Crystal & Space group & Theory & Result \\
\hline
Sn6Ag9Pt2Li7 & P3m1, no. 156 & r²SCAN & net moment 0.00 μB per atom \\
SnTe & Pnma, no. 62 & r²SCAN+rVV10 & exfoliation energy 28.3 meV/Å² \\